Ni2IrS4 (Imma)
functional: r²SCAN
computed band gap including spin-orbit coupling: 0.00 eV

PtAuTe3 (P21/m)
functional: HSE06
computed band gap including spin-orbit coupling: 0.00 eV

Ba3Pt4Bi4 (P-1)
functional: r²SCAN+rVV10
computed band gap including spin-orbit coupling: 0.00 eV

Ca2Pt4Ge3As (P-4m2)
functional: r²SCAN
computed band gap including spin-orbit coupling: 0.00 eV

Sr4Pt9Al13 (P-6m2)
functional: r²SCAN
computed band gap including spin-orbit coupling: 0.00 eV

La2BiO5 (P21/c)
functional: r²SCAN
computed band gap including spin-orbit coupling: 0.00 eV

Ta2FeGa3 (P63/mmc)
functional: r²SCAN
computed band gap including spin-orbit coupling: 0.00 eV

ScHfIr4Si2 (Amm2)
functional: r²SCAN
computed band gap including spin-orbit coupling: 0.00 eV

NbNiIr (P63/mmc)
functional: r²SCAN
computed band gap including spin-orbit coupling: 0.00 eV

Pd3Au2Zn (Cmmm)
functional: r²SCAN
computed band gap including spin-orbit coupling: 0.00 eV

Sn3TeSe2 (P-3m1)
functional: HSE06
computed band gap including spin-orbit coupling: 0.14 eV

ScAuGe (P63mc)
functional: HSE06
computed band gap including spin-orbit coupling: 0.00 eV

BiFeIrO6 (P-31c)
functional: r²SCAN+U
computed band gap including spin-orbit coupling: 0.00 eV

Y6Ge3TeS2 (C2/m)
functional: HSE06
computed band gap including spin-orbit coupling: 0.00 eV

KAu4In6 (P-6m2)
functional: r²SCAN
computed band gap including spin-orbit coupling: 0.00 eV

SrIr2Si2 (Fddd)
functional: HSE06
computed band gap including spin-orbit coupling: 0.00 eV

PuCuAsF (P4/nmm)
functional: r²SCAN
computed band gap including spin-orbit coupling: 0.07 eV

PaTc2Al (P4/mmm)
functional: r²SCAN
computed band gap including spin-orbit coupling: 0.00 eV

K2Hg2F7 (Cmmm)
functional: r²SCAN
computed band gap including spin-orbit coupling: 0.00 eV

Nb10Ga3Sn3 (Fmm2)
functional: r²SCAN
computed band gap including spin-orbit coupling: 0.00 eV

HfFe2B2 (I4/mmm)
functional: r²SCAN
computed band gap including spin-orbit coupling: 0.00 eV

AgInS2 (P3m1)
functional: HSE06
computed band gap including spin-orbit coupling: 0.00 eV
expt.: AgInS2 (phase not stated): band gap = 1.9 eV (300 K, thermal gap)

Fe4Ni5Pt4 (I4/m)
functional: r²SCAN
computed band gap including spin-orbit coupling: 0.00 eV

Sr2Au5Zn5 (Pmmm)
functional: r²SCAN
computed band gap including spin-orbit coupling: 0.00 eV

LaTe2S (Cmcm)
functional: HSE06
computed band gap including spin-orbit coupling: 0.00 eV

Ti4Ta3Nb4 (C2/m)
functional: r²SCAN
computed band gap including spin-orbit coupling: 0.00 eV

ScAuSi (Pnma)
functional: HSE06
computed band gap including spin-orbit coupling: 0.00 eV

La4AuPS2 (P2/m)
functional: r²SCAN+rVV10
computed band gap including spin-orbit coupling: 0.00 eV

Sr2MgIr4Ge3 (P-4m2)
functional: r²SCAN
computed band gap including spin-orbit coupling: 0.00 eV

Ba2PtSb2 (C2/m)
functional: HSE06
computed band gap including spin-orbit coupling: 0.00 eV

InSn2Sb3 (I4/mmm)
functional: HSE06
computed band gap including spin-orbit coupling: 0.00 eV

CaLa2Au2 (P4/mbm)
functional: r²SCAN
computed band gap including spin-orbit coupling: 0.00 eV